Computed values

Formula  Space group  System  Functional  Remark  Result
Ag2SnSe2S  Cmc21  -  DD-RSH-CAM  -  calculated Eg (DD-RSH-CAM) 1.18 eV
Pd₃Pt₄Zn  #12  -  r²SCAN  -  formation energy from the elements -0.20 eV/atom
V8C7  P4332  dilute Cd solute  r²SCAN  -  enthalpy of solution of Cd 4.26 eV; cadmium solution energy E_sol at saturation 4.26 eV; change in crystal volume on incorporating a single cadmium impurity 6.1 Å³
Er4PdHg  F-43m  -  r²SCAN+rVV10  4f moments left out  magnetic moment per atom 0.00 μB per atom
(20-1) Pd₅Si surface  #12  -  r²SCAN  -  γ_surf 1.57 J/m²
Sm3TmO6  R-3  -  r²SCAN+rVV10  -  formation energy from the elements -3.85 eV/atom
Gd₅Si₂BO₁₃  #6  neutral missing oxygen atom  r²SCAN  -  vacancy-induced change in total magnetic moment 0.00 μ_B
Ag₈Zn₄MnSc₃F₂₈  #6  -  r²SCAN  -  volume per atom 13.8 Å³ per atom
SnV₁₆Si₇O₅₆  #148  -  r²SCAN  -  density 3.07 g/cc; ΔE vs. competing phases 52 meV/atom; cohesive energy per atom 5.92 eV/atom
HfAu2  I4/mmm  (110) surface  r²SCAN  on (110), O next to Hf, H to Au and Hf  r2SCAN H₂O* dissociation barrier 0.45 eV; adsorption energy ΔE_ads of H₂O dissociated into neighboring fragments, calculated with r2SCAN -1.92 eV; r²SCAN transition state energy for dissociative chemisorption of H₂O -0.773 eV
(011) gamma-tellurium dioxide surface  -  -  band alignment (HSE06, as a correction to r²SCAN)  about 0.6 eV more on a face of like energy  electron barrier height Φe from cubic SiC calculated with HSE06 1.71 eV
BaSr₃Sn₄O₁₂  #6  -  r²SCAN  -  density 6.56 g/cc; ΔE vs. competing phases 10 meV/atom; cohesive energy per atom 5.16 eV/atom
(111) Tl₆SnBr₈ surface  #225  -  r²SCAN+rVV10  -  γ_surf 0.22 J/m²
Mg2Cd2TeSe3  C2  -  HSE  -  calculated electronic band gap 2.39 eV
Ag₂BeSnS₄  #121  -  r²SCAN+rVV10  -  lowest antisite pair formation energy 0.82 eV
TlSrPS4  Pnma  -  r²SCAN  -  formation energy from the elements -1.10 eV/atom